First-principles data

- Zr3PtSeS7, atomically thin sheet: PBE E_vac − E_VBM 6.17 eV